Computed values

At the WC level, Bi2Ca2Sr2S (I4/mmm) (remark: doubtful: it includes the strain energy of another functional's geometry) shows a ΔE_f of -1.40 eV atom⁻¹. According to DFT (LDA), NbVO4 (Pmma) (remark: doubtful: it includes the strain energy of another functional's geometry) has a ΔE_f of -2.69 eV atom⁻¹.